First-principles data

PBE0-D3(BJ) run on gas-phase reaction ZnMe2(NH3) → ZnMe2 + NH3 finished: reactant Zn-N distance to the leaving group = 2.375 Å, total bond order to the leaving ligand (Wiberg-Mayer analysis) = 0.10, relaxed force constant of the dissociating bond = 23 N/m, atoms-in-molecules (AIM) charge on the leaving ligand in the reactant = 0.06 e, electronic dissociation energy to unrelaxed fragments = 42 kJ mol⁻¹